Computed values

Task: estimate the DFT (r2SCAN) result for Fe1 Ta5 in Cmmm, #65 (spin polarization neglected).
Answer: density of states N(E) averaged over approximately E<sub>F</sub> ± 0.4 eV 0.887 states/eV per atom and energy relative to the ferromagnetically initialized state 143.6 meV per Fe atom

Task: estimate the DFT (PBEsol) result for TiIrSi in Pnma.
Answer: density of states N(E) averaged over approximately E<sub>F</sub> ± 0.4 eV 0.641 states/eV per atom

Task: estimate the vdW-DF-C09 result for Hf2TaPtS8 in P3m1.
Answer: density of states N(E) averaged over approximately E<sub>F</sub> ± 0.4 eV 0.219 states/eV per atom

Q: What does DFT (PBEsol) give for Cu2 Hf1 Sc1 Si2 in P2<sub>1</sub>/m, #11?
A: The density of states N(E) averaged over approximately E<sub>F</sub> ± 0.4 eV is 0.448 states/eV per atom.

Task: estimate the DFT (r2SCAN) result for Au6 Bi3 Sb1 Sn2 in Amm2, #38 (+1.6% [001] uniaxial strain).
Answer: density of states N(E) averaged over approximately E<sub>F</sub> ± 0.4 eV 0.401 states/eV per atom, energy difference ΔE with respect to the unstrained lattice 1.852 meV/atom and σ (uniaxial, tension positive) 1.527 GPa

Q: What does MS-B86bl give for P2 Sc1 Zr1 in P4/mmm, #123?
A: The density of states N(E) averaged over approximately E<sub>F</sub> ± 0.4 eV is 0.330 states/eV per atom.

Task: estimate the DFT (PBEsol) result for C3 Ge1 Si3 Sn1 in P3m1, #156 (-3% [0001] uniaxial strain, lateral dimensions fixed).
Answer: density of states N(E) averaged over approximately E<sub>F</sub> ± 0.4 eV 0.128 states/eV per atom and σ (uniaxial, tension positive) -10.15 GPa

Q: What does PBEsol+SOC give for Pu in P2<sub>1</sub>/m, #11 (remark: doubtful)?
A: The density of states N(E) averaged over approximately E<sub>F</sub> ± 0.4 eV is 2.214 states/eV per atom, the highest spin magnetic moment among all atomic sites is 0.819 Bohr magnetons and the maximum on-site orbital magnetic moment (absolute value) is 0.395 Bohr magnetons.

Task: estimate the DFT (r2SCAN) result for Ba2 Co1 O6 P1 in Fm-3m, #225 (↑↓↑↓ spin stacking of (111) planes).
Answer: density of states N(E) averaged over approximately E<sub>F</sub> ± 0.4 eV 0.456 states/eV per atom and highest spin magnetic moment among all atomic sites 2.881 Bohr magnetons

Task: estimate the DFT (PBEsol) result for Nb1 Ta2 W5 in Cmmm, #65.
Answer: density of states N(E) averaged over approximately E<sub>F</sub> ± 0.4 eV 0.519 states/eV per atom, G<sub>Hill</sub> 116.7 GPa, Young's modulus E in the Hill approximation 306.9 GPa, VRH Poisson's ratio 0.315, polycrystalline longitudinal sound velocity 4.967 km s⁻¹ and transverse acoustic velocity v<sub>T</sub> in polycrystalline form 2.579 km s⁻¹

Task: estimate the MS1 result for Bi1 Te1 in P6<sub>3</sub>/mmc, #194.
Answer: density of states N(E) averaged over approximately E<sub>F</sub> ± 0.4 eV 0.579 states/eV per atom and energy difference ΔE vs. the rock salt (B1) structure 60.93 meV/atom

Task: estimate the r2SCAN+D3(BJ) result for Hf1 Te6 Ti2 in P-31m, #162 (P-31m configuration, 33% heteroatomic pairs).
Answer: density of states N(E) averaged over approximately E<sub>F</sub> ± 0.4 eV 0.415 states/eV per atom and relative energy vs. the P-31m ordering with 67% heteroatomic pairs -0.486 meV/atom